ScCo2NiB [P4/mmm, No. 123] by DFT-r2SCAN => interband ε2 (3 eV) 13, interband ε2 (5 eV) 7.8
Cu3Au12In [P4/mmm, No. 123] by DFT-r2SCAN => interband ε2 (0.5 eV) 102, interband ε2 (0.75 eV) 35, interband ε2 (1 eV) 14, interband ε2 (1.25 eV) 7.1, interband ε2 (1.5 eV) 4.2, interband ε2 (2 eV) 4.0
CaFe4As3 [Pnma, No. 62] by DFT-r2SCAN => interband ε2 (3 eV) 9.1, interband ε2 (5 eV) 8.1
2H-calcium digermanide by DFT-r2SCAN => interband ε2 (3 eV) 26, interband ε2 (5 eV) 9.4
Y6Ge2PS3 [C2/m, No. 12] by DFT-r2SCAN => interband ε2 (0.5 eV) 2.0, interband ε2 (0.75 eV) 3.3, interband ε2 (1 eV) 6.1, interband ε2 (1.25 eV) 8.4, interband ε2 (1.5 eV) 9.8, interband ε2 (2 eV) 8.7
TlCuPaS4 [P2_1/m, No. 11] by DFT-r2SCAN => interband ε2 (0.5 eV) 0.00, interband ε2 (0.75 eV) 0.70, interband ε2 (1 eV) 3.0, interband ε2 (1.25 eV) 2.9, interband ε2 (1.5 eV) 5.6, interband ε2 (2 eV) 11
Rh3In2Sn [P-3m1, No. 164] by DFT-r2SCAN => interband ε2 (0.5 eV) 25, interband ε2 (0.75 eV) 19, interband ε2 (1 eV) 15, interband ε2 (1.25 eV) 12, interband ε2 (1.5 eV) 11, interband ε2 (2 eV) 15
Sr2FeAlO6 [P4/mmm, No. 123] by r²SCAN+U => interband ε2 (0.5 eV) 3.9, interband ε2 (0.75 eV) 4.2, interband ε2 (1 eV) 6.0, interband ε2 (1.25 eV) 3.5, interband ε2 (1.5 eV) 2.8, interband ε2 (2 eV) 3.1
NiPtTe2 [R3m] by r²SCAN+rVV10 => interband ε2 (3 eV) 9.4, interband ε2 (5 eV) 6.5
TbPdGa2 [Cmcm, No. 63] by DFT-r2SCAN => interband ε2 (3 eV) 11, interband ε2 (5 eV) 10
Hf2Fe3Ir [P63/mmc] by DFT-r2SCAN => interband ε2 (0.5 eV) 54, interband ε2 (0.75 eV) 66, interband ε2 (1 eV) 53, interband ε2 (1.25 eV) 46, interband ε2 (1.5 eV) 38, interband ε2 (2 eV) 28
HfTiNi2 [P2_1/m, No. 11] by DFT-r2SCAN => interband ε2 (3 eV) 17, interband ε2 (5 eV) 9.2
Y3NiB7 [Cmcm, No. 63] by DFT-r2SCAN => interband ε2 (3 eV) 12, interband ε2 (5 eV) 7.8
Pd2InGe [P2_1/m, No. 11] by DFT-r2SCAN => interband ε2 (3 eV) 9.8, interband ε2 (5 eV) 6.6
VW [P2_1/m, No. 11] by DFT-r2SCAN => interband ε2 (3 eV) 20, interband ε2 (5 eV) 21
Sc6ZnP2 [P-62m, No. 189] by DFT-r2SCAN => interband ε2 (3 eV) 8.9, interband ε2 (5 eV) 8.4
ScVB3 [Cmcm, No. 63] by DFT-r2SCAN => interband ε2 (0.5 eV) 40, interband ε2 (0.75 eV) 21, interband ε2 (1 eV) 18, interband ε2 (1.25 eV) 18, interband ε2 (1.5 eV) 18, interband ε2 (2 eV) 19
Y3Pt7Cu2 [R-3m, No. 166] by DFT-r2SCAN => interband ε2 (3 eV) 13, interband ε2 (5 eV) 5.8
VIrGe [P-6m2, No. 187] by DFT-r2SCAN => interband ε2 (0.5 eV) 25, interband ε2 (0.75 eV) 23, interband ε2 (1 eV) 32, interband ε2 (1.25 eV) 32, interband ε2 (1.5 eV) 22, interband ε2 (2 eV) 23
Sc3TiAs4 [Cmmm, No. 65] by DFT-r2SCAN => interband ε2 (3 eV) 13, interband ε2 (5 eV) 9.2
Cu5GaP [P4/mmm, No. 123] by DFT-r2SCAN => interband ε2 (0.5 eV) 46, interband ε2 (0.75 eV) 41, interband ε2 (1 eV) 27, interband ε2 (1.25 eV) 18, interband ε2 (1.5 eV) 12, interband ε2 (2 eV) 9.5
Zr2MoB2 [P4/mbm, No. 127] by DFT-r2SCAN => interband ε2 (3 eV) 19, interband ε2 (5 eV) 11
Au3Al [C2/m] by DFT-r2SCAN => interband ε2 (3 eV) 9.9, interband ε2 (5 eV) 4.6
HfZrS [C2/m, No. 12] by DFT-r2SCAN => interband ε2 (0.5 eV) 31, interband ε2 (0.75 eV) 30, interband ε2 (1 eV) 29, interband ε2 (1.25 eV) 26, interband ε2 (1.5 eV) 24, interband ε2 (2 eV) 17
Sr2Ir2Si [C2/c, No. 15] by DFT-r2SCAN => interband ε2 (0.5 eV) 22, interband ε2 (0.75 eV) 28, interband ε2 (1 eV) 21, interband ε2 (1.25 eV) 18, interband ε2 (1.5 eV) 17, interband ε2 (2 eV) 15
YSc2As3 [Immm] by DFT-r2SCAN => interband ε2 (3 eV) 12, interband ε2 (5 eV) 7.7
La3SiBr3 [I4_132, No. 214] by r²SCAN+rVV10 => interband ε2 (3 eV) 4.9, interband ε2 (5 eV) 3.5
Ba2Pd3In6 [P-62m, No. 189] by DFT-r2SCAN => interband ε2 (0.5 eV) 46, interband ε2 (0.75 eV) 50, interband ε2 (1 eV) 57, interband ε2 (1.25 eV) 36, interband ε2 (1.5 eV) 21, interband ε2 (2 eV) 16
BaSrAg10 [Pmmm, No. 47] by DFT-r2SCAN => interband ε2 (3 eV) 2.1, interband ε2 (5 eV) 4.5
Y3CBi [P4/mbm, No. 127] by DFT-r2SCAN => interband ε2 (3 eV) 8.8, interband ε2 (5 eV) 8.0
CsAu3Ga2 [Pnma] by DFT-r2SCAN => interband ε2 (3 eV) 9.5, interband ε2 (5 eV) 4.5
La2Mg4RuPt [Amm2, No. 38] by DFT-r2SCAN => interband ε2 (3 eV) 9.5, interband ε2 (5 eV) 5.0